Computed values

Na4Br3F [Pm-3m] was studied in PET-MAD-S 1.6 (machine-learned potential) (remark: doubtful: the cell and its end members may not have kept one structure), where its mixing energy relative to NaF and NaBr in the Fm-3m structure equals 138.5 meV per atom.